Computed values

Ca-doped monoclinic ZrO₂ (P21/c) with Ca on 6.25% of cation sites and charge-compensating vacancies on 3.12% of O sites, clamped to the polar phase's (001) plane at +2% biaxial strain, in its own lowest orientation, one quasi-random Zr30Ca2O62 cell by r2SCAN+rVV10 -> mean q_B(Ca) 1.57 e, mean q_B(Zr) 2.68 e, mean q_B(O) -1.34 e